Simulation summary

Calculations on an O atom (bonded to 2 In and 1 Ga; to 2 In and 2 Ga without the defect; 2.38 Å from the defect) at an O vacancy (charge +2; the missing O was bonded to 2 In, 1 Ga and 1 Zn; nearest metals Zn at 2.0 Å, In at 2.4 Å, Ga at 2.6 Å, In at 2.8 Å and Zn at 3.2 Å) in amorphous InGaZnO4 (cooled at 3 K/ps) with DFT (r2SCAN) (remark: not checked against measurements; a learned potential made the glass; without the cell's charged background, about 0.2 eV higher per unit of positive charge; with the core hole its sign may differ) yield an initial-state O 1s binding-energy shift (relative to its element's mean in the defect-free film) of -0.12 eV and an initial-state O 1s binding-energy shift (relative to the same atom without the defect) of -0.30 eV.